Computed values

Pb2Si [Fm-3m] was studied in PET-OMAD-S (machine-learned potential), where its volume equals 28 Å³/atom.
Within PBE, AlAg [Pmmn, No. 59] is found to have a density of states within about 0.2 eV of the Fermi level of 0.258 states/eV per atom and a mean Fermi velocity of 9.213 10⁵ m/s.